First-principles data

ordered Hf₀.₅Zr₀.₅O₂ (space group P1̄), substitutional cerium on the zirconium site (Ce_Zr), ordered alloy
functional: r2SCAN meta-GGA
QTAIM charge of the Ce atom with the defect in the 0 charge state: 2.41 e
QTAIM charge of the Ce atom with the defect in the -1 charge state: 2.13 e